Simulation summary

When CaAlSiH in No. 156 (window: 350 550) is calculated with DFT (r2SCAN), the frequency of the most intense Raman mode in the 350–550 cm⁻¹ range is 444 cm-1, the Raman efficiency of the most intense line between 350 and 550 cm⁻¹ is 52.8 10⁻⁹ per cm and steradian, the differential Raman cross-section per unit volume summed over all non-LO lines between 350 and 550 cm⁻¹ is 52.8 10⁻⁹ per cm and steradian, the peak area of the strongest Raman mode in the 350–550 cm⁻¹ region normalized to the area of the entire spectrum is 1 % and the highest Γ-point phonon frequency without LO–TO splitting is 1307 cm-1.